Calculated properties

Calculations on As2TeS2 (space group P2_1, no. 4) with HISS yield a band gap calculated with HISS of 2.31 eV and a computed difference between the lowest direct and fundamental band gaps (E_dir − Eg) in HISS of 0.10 eV.